Calculated properties

Within HISS, a (010) slab of Na1 O8 S2 Tm1 [P21/m] (thickness t = 6.9 Å) is found to have an E_vac − E_VBM of 9.5 eV. Within HSE06, a (010) slab of Ag2 Ba1 S4 V1 [I222] (thickness t = 7.0 Å) is found to have an E_vac − E_VBM of 5.9 eV. A (001)-oriented film of Au1 Cs1 Te1 (slab thickness of about 14 Å) was studied in PBEsol, where its E_vac − E_VBM equals 3.5 eV. Within LDA, the (001) surface of HfSnO4 [P2/c] (10.5 Å film) is found to have an E_vac − E_VBM of 7.1 eV. A nanosheet of Hf2 S10 Sn1 Ti2 [C2/m] (number of layers: 1) was studied in HSE06+D3(BJ), where its E_vac − E_VBM equals 6.9 eV. A (110) slab of caesium borohydride [F-43m] (thickness t = 12.8 Å) was studied in HSE06, where its E_vac − E_VBM equals 7.1 eV. A (010) slab of Al4 As1 P1 Sb2 [Cm] (thickness t = 6.2 Å) was studied in HSE06, where its E_vac − E_VBM equals 5.6 eV. Within PBEsol, a nanosheet of boron monoselenide is found to have an E_vac − E_VBM of 5.7 eV.